Calculated properties

Formula & Symmetry & System & Method & Remark & Result \\
\hline
rhombohedral LaAlO$_{3}$ & R$\bar{3}$c & Fe substitutional on Al (Fe$_\text{Al}$), total magnetic moment 3 μB for q = +2 and 2 μB for q = +1 & DD-r²SCAN & the spin is unsure; a lower electronic state was found; such values missed their lab check & vertical emission energy for radiative capture of an electron by the defect in charge state +2 4.19 eV; vertical optical ionization energy, electron to the conduction band, initial charge state +1 5.69 eV; vertical photoluminescence energy for hole capture at charge +1 0.56 eV; vertical optical ionization energy, hole to the valence band, initial charge state +2 2.05 eV \\
polar orthorhombic (Pca21) Hf0.5Zr0.5O2 with Sr on 3.12% of the cation sites and compensating vacancies on 1.56% of the O sites & - & (111) film at +3% biaxial strain, one quasi-random Zr16Hf15SrO63 cell, uniform polarization reversal with oxygen crossing the cation planes, through Pbcm & r²SCAN+rVV10 & this method missed its lab check; real films switch at far lower fields & intrinsic coercive field from the maximum slope of the switching path, forward 17.9 MV/cm; intrinsic coercive field for backward switching, from the steepest slope of the energy path 16.0 MV/cm \\
amorphous In-Zn mixed oxide with a molar In-to-Zn ratio of 1:3 & - & Zn atom (with a share of the trapped electrons; neighbours O at 1.93, 1.95 and 2.08 Å; nearest metal Zn at 2.44 Å; 1.69 Å from the defect) at an O vacancy with one H 3.7 Å away (charge -1; as H on metal; the missing O was bonded to 4 Zn; the metals nearest to the vacant site are Zn at 1.3 Å, Zn at 1.7 Å, Zn at 1.7 Å, Zn at 2.8 Å and In at 3.3 Å) & r²SCAN & not checked against measurements; a learned potential made the glass; it may ionize in a larger cell; metals trap two of the electrons, and in HSE06 such forms are almost never as stable as charge +1; includes a lasting rearrangement of the glass; without the cell's charged background, about 0.2 eV higher per unit of positive charge; with the core hole its sign may differ & initial-state ΔBE(Zn 1s) vs. the Zn mean in the defect-free film 0.50 eV; initial-state ΔBE(Zn 1s) vs. the same atom without the defect 0.58 eV \\
clean α-Al$_{2}$O$_{3}$(0001) & - & surface Al atom (bonded to 6 O; 0.7 Å below the adsorbate-free surface's top heavy atom) beside reacted SF4 (split into F3S (on O) and F (on Al)), at a coverage of 0.73/nm² & r²SCAN+rVV10 & other products may be lower & length of the shortest aluminum–oxygen bond 1.72 Å; longest Al-O bond distance 2.21 Å \\
ZrCpCl3* + Al(CH$_{3}$)$_{2}$* → ZrCpCl2* + Al(CH$_{3}$)$_{2}$Cl* over the Al-terminated D0₂₃-ZrAl$_{3}$(110) slab & - & - & r²SCAN+rVV10//rev-vdW-DF2 & this method puts whole depositions too far uphill & reaction energy with each species adsorbed separately -0.56 eV \\
MgO & - & Os substitutional on Mg (Os$_\text{Mg}$), charge 0, atom: O with 5 Mg at 2.05 to 2.10 Å and 1 Os at 2.18 Å, 2.2 Å from the defect & r²SCAN & - & O Bader charge q (ground state) -1.54 e; O Bader charge variation ΔQ with respect to the perfect lattice 0.13 e \\
gaseous nitrous oxide (N2O) & - & O atom (bonded to N), isolated-molecule calculation & CCSD(T) with a fixed core hole on r²SCAN+rVV10 geometries & - & E$_{B}$(O 1s) − E$_{B}$(O 1s of O bonded to 2 H in gas-phase H$_{2}$O) 1.68 eV \\
amorphous Ga-Zn oxide (Ga:Zn = 1:5) & - & H atom (of a hydroxyl; nearest O at 0.977 and 1.90 Å; its O has Zn at 2.01 Å (which has 4 O), Zn at 2.01 Å (4 O), Zn at 2.04 Å (4 O)) at interstitial H (charge +1; as a hydroxyl; nearest metals Zn at 2.4 Å, Zn at 2.5 Å, Zn at 2.6 Å, Zn at 2.6 Å and Ga at 2.8 Å) & r²SCAN & such values missed their lab check, which had only other elements; a learned potential made the glass & C_Q(²H) 0.255 MHz; quadrupole asymmetry parameter η 0.02 \\
bixbyite Y$_{2}$O$_{3}$ & - & Ti substitutional on Y (Ti$_\text{Y}$), on Y bonded to 6 O at 2.28 Å on average, magnetization 1 μB per cell at charge 0 and 2 μB per cell at charge -1 & HISS & a lower electronic state was found; such values missed their lab check & lattice relaxation energy in charge state 0, starting from the relaxed structure of charge state -1 1.42 eV; Huang–Rhys factor on the q = 0 potential energy surface, starting from the q = -1 structure 24; ħΩ (charge 0, 0/-1 configuration coordinate) 58 meV; lattice relaxation energy in charge state -1, starting from the relaxed structure of charge state 0 1.32 eV; Huang–Rhys factor on the q = -1 potential energy surface, starting from the q = 0 structure 25; ħΩ (charge -1, 0/-1 configuration coordinate) 50 meV \\
conversion of [VO(H$_{2}$O)$_{5}$]²⁺ to dissolved [VO(C$_{3}$H$_{2}$O$_{4}$)(H$_{2}$O)$_{3}$] in water with uptake of one C$_{3}$H$_{2}$O$_{4}$²⁻ and loss of 2 H$_{2}$O & - & ligand, in any protonation state: malonate & ωB97M-V/C-PCM//B3LYP-D4 with no outer waters & the same calculation in ωB97M-V/SMD missed its lab check & log K for binding at 25 °C 33.3 \\
Sn on Ga's site near the interface of amorphous HfO2 on amorphous InGa3Zn2O8 & - & 0.4 Å into the amorphous InGa3Zn2O8 from interface 2, at a site bonded to 4 O & HSE06 & one site in one model; one charge is only metastable; the glass itself may hold the carrier; this method missed its lab check & (+1/0) charge transition level above the a-InGa$_{3}$Zn$_{2}$O$_{8}$ VBM 3.38 eV; trap level (+1/0) below E$_{C}$ of a-InGa$_{3}$Zn$_{2}$O$_{8}$ -0.52 eV; (+1/0) charge transition level above the a-HfO$_{2}$ VBM 3.31 eV; trap level (+1/0) below E$_{C}$ of a-HfO$_{2}$ 2.25 eV \\
the reaction HfH(cyclo[CCHCHCHCH])Cl* → HfHCl* + cyclo[CCHCHCHCH]* on Hf/N-terminated HfN(100) & - & - & harmonic transition-state theory on optB88-vdW//rev-vdW-DF2 & the same calculation in rev-vdW-DF2 missed its lab check on barriers; DFT didn't follow the whole path & log10 of the forward rate coefficient in s⁻¹ at 200 °C -7.7; log10 of the forward rate coefficient in s⁻¹ at 300 °C -4.1; log10 of the forward rate coefficient in s⁻¹ at 400 °C -1.5; lg(k$_{rev}$/s⁻¹) at 300 °C, site-normalised, unit coverages 7.6 \\
ZnO & - & Na substitutional on Zn adjacent to a Na substitutional on Zn (Na$_\text{Zn}$–Na$_\text{Zn}$), charge -1, spin 1/2, about Cs symmetry, nucleus: O with 2 Zn at 1.98 Å and 2 Na at 2.25 to 2.27 Å, with the most spin & HSE06 & - & isotropic hyperfine interaction with the oxygen-17 nucleus -45.5 MHz; A$_{dip}$(¹⁷O) (A∥ = A$_{iso}$ + 2A_dip) -127 MHz; ¹⁷O quadrupole coupling constant -14.9 MHz; η 0.32; site spin magnetisation (Voronoi-cell integration) 0.869 electrons; s-projected spin magnetization within the atom's PAW sphere 0.012 electrons \\
the reaction SiH3CH3* → CH3* + SiH3* on Si-terminated NiSi2(111) precovered with 1.7 PF3 per nm² & - & 1.15 nm² cell & optB88-vdW//rev-vdW-DF2 & the same calculation in rev-vdW-DF2 missed its lab check on clean surfaces' barriers; an adsorbed state may be short-lived & reverse barrier referenced to the products adsorbed separately 2.60 eV \\
bare (0001)-oriented ruthenium surface & - & O atom (bonded to C, and to Ru of the surface; one of 4 alike) of intact adsorbed dicobalt hexacarbonyl tert-butylacetylene, at a coverage of 0.63/nm² & r²SCAN+rVV10 & partly dissociated, with a bond stretched by over 18% & O–C bond length 1.24 Å; O–Ru(surf) bond length 2.15 Å; height above the topmost non-hydrogen atom of the adsorbate-free surface 2.1 Å \\
GaN & - & Fe substitutional on Ga adjacent to a Sc substitutional on Ga (Fe$_\text{Ga}$–Sc$_\text{Ga}$), charge 0, spin 5/2, about C1 symmetry, nucleus: Ga with 4 N at 1.94 to 1.96 Å, 3.2 Å from the atom with the most spin & DD-PBE0 on HSE06 geometries & the isotropic part lacks core polarization & isotropic hf interaction constant a of ⁶⁹Ga 7.56 MHz; ⁶⁹Ga anisotropic hyperfine parameter b (A∥ = a + 2b) 1.20 MHz \\